{"formula": "cubic PdGaAl", "sg": "F-43m", "xc": "SevenNet-0 (machine-learned potential)", "longitudinal sound speed in the polycrystalline material [km/s]": 4.470, "S-wave velocity of the polycrystalline material [km/s]": 1.507, "θD from elastic constants [K]": 196.2}
{"formula": "cubic KBaAs", "sg": "F-43m", "xc": "PET-OMat-S+D3(BJ) (machine-learned potential)", "frequency of the lowest Γ-point optical mode (negative values denote imaginary frequencies) [cm⁻¹]": 106.0, "directionally averaged lattice thermal conductivity κL at 300 K [W/(m·K)]": 2.744, "mean κ_lat of the monoisotopic crystal at T = 300 K [W/(m·K)]": 2.750}
{"formula": "trigonal HfZrS3Te", "sg": "P3m1", "xc": "optB86b-vdW", "E_form [eV per atom]": -1.5}
{"formula": "orthorhombic LaYPdCu", "sg": "Amm2", "xc": "r²SCAN", "electrical resistivity at 300 K [μΩ cm]": 38}
{"formula": "BaIn2O2", "sg": "I41/amd", "case": "on the lattice of BaAu2O2", "xc": "MACE-MPA-0 (machine-learned potential)", "remark": "without LO-TO splitting", "ω_max(Γ) [cm⁻¹]": 471}
{"formula": "rhombohedral CaPdAgGa", "sg": "R3m", "xc": "WC", "DOS within ~0.2 eV of EF [states/eV per atom]": 0.487, "Fermi-surface average of vF [10⁵ m/s]": 7.134}
{"formula": "monoclinic CuCo3Pt2", "sg": "P2/m", "xc": "EAM (force field)", "frequency of the lowest Γ-point optical mode (negative values denote imaginary frequencies) [cm⁻¹]": 60.48}
{"formula": "monoclinic Mg2CdZnSe4", "sg": "Cm", "xc": "MACE-MPA-0 (machine-learned potential)", "volume [Å³/atom]": 27}
{"formula": "trigonal TaSi2C3", "sg": "P3m1", "case": "+2% uniaxial strain along [0001], other dimensions held", "xc": "r²SCAN", "remark": "without LO-TO splitting", "ω_max(Γ) [cm⁻¹]": 764}
{"formula": "orthorhombic CdHg3STe3", "sg": "Amm2", "case": "-0.8% biaxial strain in the (001) plane", "xc": "Stillinger-Weber (force field)", "frequency of the lowest Γ-point optical mode (negative values denote imaginary frequencies) [cm⁻¹]": 41.84}
{"formula": "tetragonal SrZn3Al4", "sg": "P4/mmm", "xc": "r2SCAN+SOC", "E_form [eV per atom]": -0.2}
{"formula": "cubic HfNbCr4", "sg": "F-43m", "case": "+1.5% biaxial strain in the (110) plane", "xc": "HSE", "calculated bandgap energy [eV]": 0.0}
{"formula": "VCrIr3Mn3", "sg": "P-6m2", "case": "-2% uniaxial strain along [11-20]", "xc": "HISS", "remark": "doubtful: the cells may differ in a second way, such as a distortion that only some of them made, so their differences needn't come from the stated change", "volume [Å³/atom]": 12}
{"formula": "orthorhombic BiCuO4", "sg": "Cmmm", "case": "-1% biaxial strain in the (001) plane", "xc": "GGA-PBEsol", "frequency of the lowest Γ-point optical mode (negative values denote imaginary frequencies) [cm⁻¹]": 106.0}
{"formula": "trigonal Ca2Al2Se5", "sg": "P-3m1", "xc": "r2SCAN+D3(BJ)", "remark": "without LO-TO splitting", "ω_max(Γ) [cm⁻¹]": 476}
{"formula": "BeZnCd2S4", "sg": "P-42m", "xc": "TASK", "electron band mass [m_e]": 0.26}
{"formula": "rhombohedral Y3Se2SF3", "sg": "R32", "xc": "HLE16", "directional harmonic mean hole mass ⟨1/mh*⟩⁻¹ [m_e]": 0.764}
{"formula": "β-cristobalite silicon(IV) oxide", "sg": "I-42d", "case": "+2% uniaxial strain along [100]", "xc": "Tersoff (force field)", "E_strained − E_unstrained [meV/atom]": 1.500, "σ_uniaxial (tensile > 0) [GPa]": 1.541}
{"formula": "monoclinic ZrSe2I2", "sg": "C2/m", "case": "+2% biaxial strain in the (001) plane", "xc": "evGW@r2SCAN", "calculated bandgap energy [eV]": 2.6}
{"formula": "Be2Cd3STe4", "sg": "Imm2", "case": "at 2 GPa", "xc": "HSEsol", "calculated bandgap energy [eV]": 1.8}
{"formula": "orthorhombic MoRh2Zn", "sg": "Pmmm", "xc": "rev-vdW-DF2", "DOS within ~0.2 eV of EF [states/eV per atom]": 0.710, "Fermi-surface average of vF [10⁵ m/s]": 4.473}
{"formula": "monoclinic BeCuGaS3", "sg": "Cm", "case": "on the lattice of BeCuGaSe3", "xc": "HSE", "calculated bandgap energy [eV]": 1.9}
{"formula": "orthorhombic Ge2N2O", "sg": "Cmc21", "xc": "HSE", "calculated bandgap energy [eV]": 4.4}
{"formula": "LaSb2B2N", "sg": "I4/mmm", "xc": "r2SCAN-L", "volume [Å³/atom]": 19}